formula  symmetry  system  theory  result
orthorhombic IrIn4S  Imma  -  r²SCAN  resistivity times mean free path along worst axis 28.8 ×10⁻¹⁶ Ω m²
monoclinic C10H10Cl4N4Zn  C2/c  -  HSE06  calculated band gap 4.69 eV
monoclinic FeSbO2F2  C2/c  -  r2SCAN+U shifted to the HSE06 gap  refractive index at 589 nm (along b) 2.01; refractive index at 589 nm (at 24° from c) 2.10; refractive index at 589 nm (at 10° from a) 2.55
rhombohedral Ba2CaGa2  R-3m  -  r²SCAN  states at the Fermi level per eV per atom of its element (Ba 5d) 0.54; states at the Fermi level per eV per atom of its element (Ca 3d) 0.24; states at the Fermi level per eV per atom of its element (Ga 4s) 0.012; states at the Fermi level per eV per atom of its element (Ga 4p) 0.41
orthorhombic CaLaCuTeSe2  Cmcm  -  r2SCAN+rVV10  volume 27.3 Å³/atom
V2NiPd  P4/mmm  -  r2SCAN with spin–orbit coupling  orbital moments (spins along c, V) -0.013 μB; orbital moments (spins along a, V) -0.007 μB
C4H7CdIN2OS2  P21/c  -  r2SCAN+rVV10  nearest neighbours (H–I) 2.58 Å
monoclinic Ba2Zn2(PO4)2(TeO3)  P21/c  -  r²SCAN  calculated least direct gap 4.71 eV; calculated band gap with spin-orbit coupling 4.62 eV
orthorhombic Ca3RhAu2  Pnma  -  r²SCAN  mean Bader basin volume (Ca) 15.0 Å³; mean Bader basin volume (Rh) 27.6 Å³; mean Bader basin volume (Au) 37.8 Å³
orthorhombic Ta6Ru5Pt  Immm  Ru-99 Mossbauer data  r²SCAN  mean isomer shift against Ru metal 0.02 mm/s
orthorhombic Ag2CoF5  Pbam  -  r2SCAN+U+rVV10  bulk modulus 84 GPa
triclinic K2Au2SnS4  P-1  -  r2SCAN+rVV10  electron density of states mass 0.50 m_e; effective density of conduction states at 300 K 8.9e+18 per cm³; distance to the next conduction band 0.29 eV; hole mass 1.2 m_e; hole density of states mass 1.3 m_e; effective density of valence states at 300 K 3.7e+19 per cm³
trigonal TlZnCrF6  P312  -  r2SCAN+U  site moments (Cr) 2.42 μB
ZrMnAl  Imma  -  r²SCAN  absorption of a small sphere in water (400 to 700 nm) 17 μm²/μm³; absorption of a small sphere in water (700 to 1350 nm) 5.7 μm²/μm³
Au8In2Sb  C2/m  -  r²SCAN  permittivity at 633 nm (ε1) -17; permittivity at 633 nm (ε2) 22
Rb2SrV3F12  C2/m  -  r2SCAN+U shifted to the HSE06 gap  calculated onset above band gap 0.00 eV; onset of direct absorption at 10 per μm 1.09 eV; direct absorption at 589 nm 0.00 per μm; efficiency of an ideal solar cell 0.5 μm thick by direct absorption 14.1 %